{"formula": "gas-phase oxidative addition IrCp(CO) + SiH4 → IrH(SiH3)Cp(CO)", "xc": "ωB97X-D3(BJ)", "entropy of reaction at 298 K and 1 bar [J/(mol K)]": -156.5, "vibrational zero-point term in Δ_rH [kJ mol⁻¹]": 11.4}
{"formula": "MoO2Br2 + SiH3N(CH3)2 → MoO2(N(CH3)2)Br + SiH3Br (ligand exchange, gas phase)", "xc": "ωB97X-D3(BJ)", "entropy of reaction at 298 K and 1 bar [J/(mol K)]": -9.8, "vibrational zero-point term in Δ_rH [kJ mol⁻¹]": -0.3}
{"formula": "gas-phase oxidative addition RhCp + SiH2Cl2 → RhH(SiHCl2)Cp", "xc": "ωB97X-D3(BJ)", "entropy of reaction at 298 K and 1 bar [J/(mol K)]": -170.8, "vibrational zero-point term in Δ_rH [kJ mol⁻¹]": 5.7}
{"formula": "gas-phase reaction NH3 + cyclo[OSiH2OSiH2] → NH2SiH2OSiH2OH", "case": "second reactant: a molecular model of a siloxane ring of two Si; surface modeled: silica", "xc": "ωB97X-D3(BJ)", "entropy of reaction at 298 K and 1 bar [J/(mol K)]": -107.3, "vibrational zero-point term in Δ_rH [kJ mol⁻¹]": 6.2}
{"formula": "the gas-phase abstraction WOCl4 + H → WOCl3 + HCl", "xc": "ωB97X-D3(BJ)", "entropy of reaction at 298 K and 1 bar [J/(mol K)]": 68.9, "vibrational zero-point term in Δ_rH [kJ mol⁻¹]": 12.2}
{"formula": "gas-phase ligand-exchange reaction TiF4 + AlI3 → TiF3I + AlFI2", "xc": "ωB97X-D3(BJ)", "entropy of reaction at 298 K and 1 bar [J/(mol K)]": 24.8, "vibrational zero-point term in Δ_rH [kJ mol⁻¹]": 0.2}
{"formula": "gas-phase reaction between SiH4 and atomic Cl yielding SiH3 and HCl by abstraction", "xc": "ωB97X-D3(BJ)", "entropy of reaction at 298 K and 1 bar [J/(mol K)]": 34.0, "vibrational zero-point term in Δ_rH [kJ mol⁻¹]": -8.5}
{"formula": "the gas-phase silylation MoOCl3 + Si2H6 → MoO(SiH3)Cl2 + SiH3Cl", "xc": "ωB97X-D3(BJ)", "entropy of reaction at 298 K and 1 bar [J/(mol K)]": -2.4, "vibrational zero-point term in Δ_rH [kJ mol⁻¹]": 3.0}
{"formula": "gas-phase oxidative addition Rh(acac)(cod) + NH3 → RhH(acac)(NH2)(cod)", "case": "acac: acetylacetonate, cod: 1,5-cyclooctadiene", "xc": "ωB97X-D3(BJ)", "remark": "a species has a lower, rearranged form", "entropy of reaction at 298 K and 1 bar [J/(mol K)]": -146.3, "vibrational zero-point term in Δ_rH [kJ mol⁻¹]": 4.6}
{"formula": "gas-phase ligand-exchange reaction WOF4 + BH3 → WH(O)F3 + BH2F", "xc": "ωB97X-D3(BJ)", "entropy of reaction at 298 K and 1 bar [J/(mol K)]": 29.6, "vibrational zero-point term in Δ_rH [kJ mol⁻¹]": 4.5}
{"formula": "gas-phase ligand-exchange reaction InF3 + AlH(CH3)2 → InHF2 + Al(CH3)2F", "xc": "ωB97X-D3(BJ)", "entropy of reaction at 298 K and 1 bar [J/(mol K)]": 6.2, "vibrational zero-point term in Δ_rH [kJ mol⁻¹]": 1.6}
{"formula": "gas-phase reaction Si(CH3)2(N(CH3)2)2 + Si(OH)(NH2)3 → Si(CH3)2(N(CH3)2)(OSi(NH2)3) + HN(CH3)2", "case": "second reactant: a molecular model of a silanol on nitride; surface modeled: silicon nitride", "xc": "ωB97X-D3(BJ)", "entropy of reaction at 298 K and 1 bar [J/(mol K)]": -12.3, "vibrational zero-point term in Δ_rH [kJ mol⁻¹]": 3.8}
{"formula": "gas-phase ligand-exchange reaction SiHCl3 + Al(CH3)3 → SiHCl2CH3 + Al(CH3)2Cl", "xc": "ωB97X-D3(BJ)", "entropy of reaction at 298 K and 1 bar [J/(mol K)]": 11.0, "vibrational zero-point term in Δ_rH [kJ mol⁻¹]": 4.6}
{"formula": "gas-phase ligand-exchange reaction SiH2I2 + AlH3 → SiH3I + AlH2I", "xc": "ωB97X-D3(BJ)", "entropy of reaction at 298 K and 1 bar [J/(mol K)]": 11.1, "vibrational zero-point term in Δ_rH [kJ mol⁻¹]": 5.3}
{"formula": "gas-phase ligand-exchange reaction Nb(CH3O)5 + AlH3 → NbH(CH3O)4 + AlH2(CH3O)", "xc": "ωB97X-D3(BJ)", "entropy of reaction at 298 K and 1 bar [J/(mol K)]": 28.0, "vibrational zero-point term in Δ_rH [kJ mol⁻¹]": 5.9}
{"formula": "gas-phase ligand-exchange reaction VOCl3 + Si2H6 → VH(O)Cl2 + SiH3SiH2Cl", "xc": "ωB97X-D3(BJ)", "entropy of reaction at 298 K and 1 bar [J/(mol K)]": 30.7, "vibrational zero-point term in Δ_rH [kJ mol⁻¹]": -0.9}